B3LYP-D4/C-PCM gives the second intermediate in the aqueous cleavage of the Si-O bond of Si(OH)3-OSO2OH (a cluster model of SiO2 in sulfuric acid) by HO2⁻ (keeping its O-O bond) (3 further explicit waters, etchant at 1 mol/L, associative path; at this point: adduct) a Si(central)–O(leaving) bond length of 1.872 Å. HSE06 on r2SCAN+rVV10 geometries predicts that S-substituted zinc blende Zn0.67Mg0.33O (2.08% of anion sites) (fully relaxed Zn32Mg16O47S supercell, one special quasi-random structure) (remark: this method missed its lab check) has a calculated band gap E_g (counting any defect levels) of 3.0 eV. HSE predicts that Ru_Cd in zinc-blende cadmium(II) telluride (total magnetic moment 1 μB for q = +1 and 2 μB for q = 0, metastable configuration at q = 0) (remark: such values missed their lab check) has a luminescence band width at 0 K for capture of an electron by the defect with charge +1 of 0.12 eV and an emission linewidth at 0 K for hole capture by the 0 charge state of 0.11 eV. harmonic transition-state theory on r2SCAN+rVV10//rev-vdW-DF2 gives the dissociation of adsorbed HF into adsorbed F and H on the Si-terminated (112) surface of tetragonal WSi2 precovered with 16.9 F per nm² (surface cell area 1.24 nm²) (remark: the same calculation in rev-vdW-DF2 missed its lab check on clean surfaces' barriers; the surface itself rearranges; the layer has a lower arrangement that the search missed; may include a further rebuilding of the surface) a log10 of the rate constant of the forward reaction in s⁻¹ at 200 °C of 4.9, a log10 of the rate constant of the forward reaction in s⁻¹ at 300 °C of 6.0 and a log10 of the rate constant of the forward reaction in s⁻¹ at 400 °C of 6.7. harmonic transition-state theory on optB88-vdW//rev-vdW-DF2 predicts that Rh(CO)2* dissociation to Rh(CO)* and CO* on Al–Rh-terminated RhAl(110) with an adlayer of 11.9 Al atoms nm⁻² (surface cell area 1.01 nm²) (remark: the same calculation in rev-vdW-DF2 missed its lab check on clean surfaces' barriers; the surface itself rearranges; the barrier may be too high, as the path starts above the reactants' lowest state) has a log10 of the backward rate constant in site⁻¹ s⁻¹ at 300 °C and unit coverages of 4.0. rev-vdW-DF2 gives the reaction Rh(acac)(cod)* → Rh(cod)* + acac* on Rh(111) precovered with 11.4 Al per nm² (1.57 nm² cell, acac: acetylacetonate, cod: 1,5-cyclooctadiene) (remark: the layer has a lower arrangement that the search missed; the search may have missed a lower arrangement of the layer) a breaking Rh-O bond distance at the TS of 3.22 Å, a magnitude of the TS imaginary frequency with the slab atoms held fixed of 59 cm^-1, a net charge on the adsorbate at the saddle point (Bader partitioning) of -3.81 e and a ΔZPE‡ (forward) of -0.02 eV. HSE predicts that the Ca_Hf–N_O complex in monoclinic hafnium(IV) oxide (space group P21/c) (charge +1, spin 1, on the O site with 3 Hf at a mean 2.08 Å, about C1 symmetry, nucleus: Hf with 6 O at 2.04 to 2.20 Å and 1 N at 2.30 Å, 2.3 Å from the atom with the most spin) (remark: the isotropic part lacks core polarization) has an isotropic hyperfine coupling constant of ¹⁷⁷Hf of 12.1 MHz and a dipolar ¹⁷⁷Hf hyperfine coupling constant T (A∥ = a_iso + 2T) of 3.52 MHz. HSE06 on r2SCAN geometries predicts that undissociated screw dislocation with interstitial Pd at its core, in cubic germanium (space group Fd-3m) (Burgers vector 1/2⟨110⟩, line along ⟨110⟩, core structure: glide set, reconstructed with a double period, one defect per 16.1 Å of line) (remark: the same calculation in r2SCAN missed its lab check in Si; an electronic state is unsure) has a binding energy to the dislocation (positive = attractive) at a Fermi level 0.17 eV above the VBM of 1.15 eV and a binding energy to the dislocation (positive = attractive) at a Fermi level 0.42 eV above the VBM of 1.15 eV. r²SCAN gives cubic zirconium(III) nitride (space group Fm-3m) (under (110)[1-10] shear, all other stress components relaxed) a minimum eigenvalue of the acoustic tensor at 10.5% shear strain of 85.6 GPa. HSE predicts that an added F atom (bonded to 1 Ge at 1.77 Å; 0.8 Å into the amorphous Al2O3 from the interface) at a Ge dangling bond (backed by three Ge) with added F (charge 0; 0.4 Å into the amorphous Al2O3 from the interface) in a stack of Al2O3 on Ge(001) (remark: one small model of the interface; the defect has rebonded away from its first site) has an IAO-derived net atomic charge q(F) in the ground state of -0.50 e. LAK on r2SCAN geometries predicts that a Ga atom (neighbours O at 1.83, 1.83, 1.90 and 1.92 Å; nearest metal In at 3.22 Å; 2.23 Å from the defect) at interstitial H (charge +1; as a hydroxyl; nearest metals Ga at 2.2 Å, Ga at 2.5 Å, In at 2.7 Å, In at 2.8 Å and Ga at 2.8 Å) in amorphous indium gallium oxide with an atomic In:Ga ratio of 2:1 (remark: such values missed their lab check; a learned potential made the glass) has a ⁷¹Ga QCC (C_Q) of -16.4 MHz and an asymmetry parameter η of the electric field gradient tensor of 0.77. LAK on r2SCAN geometries predicts that a Ga atom (bonded to 6 O; 3.80 Å from the defect) at interstitial H (charge -1; as a hydroxyl; nearest metals Ga at 2.3 Å, Ga at 2.5 Å, Ga at 2.5 Å, Ga at 2.6 Å and In at 3.0 Å) in amorphous indium gallium oxide with an atomic In:Ga ratio of 1:2 (remark: such values missed their lab check; a learned potential made the glass; metals trap two of the electrons, and in HSE06 such forms are almost never as stable as charge +1; includes a lasting rearrangement of the glass) has a ⁷¹Ga QCC (C_Q) of -11.0 MHz. DD-PBE0 on HSE06 geometries predicts that Mg on Si's site next to interstitial Li in α-quartz SiO2 (space group P3221) (charge +1, spin 1, about C2 symmetry, nucleus: Si with 4 O at 1.59 to 1.68 Å, 1.68 Å from the atom with the most spin, mean of 2 alike) (remark: the ground state is unsure) has a Voronoi spin population of the atom of -0.010 electrons. HSE06-D3(BJ)//r2SCAN+rVV10 predicts that the reaction Ni* + 2 F* + HI(g) → Ni vacancy + NiFI(g) + HF(g) at a top Ni atom (originally bonded to 5 F) on NiF2(110) (1.20 nm² cell) (remark: r2SCAN+rVV10 missed its lab check on which materials etch) has an energy change of the overall reaction per etched atom of 4.37 eV. r2SCAN+rVV10 predicts that bare Ir(111) following oxygen adsorption, 1.3 × 10¹⁴ cm⁻² O added (0.76 nm² surface cell) has a mean Bader charge before modification of surface Ir bonded to 1 O of the added atoms of -0.07 e, a Q_Bader (mean, after modification) of surface Ir bonded to 1 added O of 0.20 e, a mean interatomic distance, prior to modification, along the Ir–Ir back bonds that stay intact, for surface Ir binding 1 added O of 2.699 Å and an average backbond length to Ir after the modification for surface Ir bound to 1 of the added O (intact backbonds only) of 2.730 Å. transition-state theory on PBEsol predicts that a single Mn atom adsorbed at an A-type, square-microfaceted step of Pt(111) (remark: the same calculation in r2SCAN+rVV10 missed its lab check on barriers) has a hopping rate per path for step descent at 25 °C of 380000 s⁻¹, a hopping rate per path for step descent at 100 °C of 8.9e+06 s⁻¹, a hopping rate per path for step descent at 250 °C of 3.2e+08 s⁻¹ and a hopping rate per path for step descent at 400 °C of 2.4e+09 s⁻¹.